Computed values

baddeleyite-type HfO2, vanadium substitutional on Hf, spin state with total moment 2 μB for defect charge -1 and 3 μB for defect charge -2 | DD-r2SCAN (remark: the host also self-traps holes; such values missed their lab check) | full width at half maximum of the emission band at 0 K for hole capture at charge -2 0.54 eV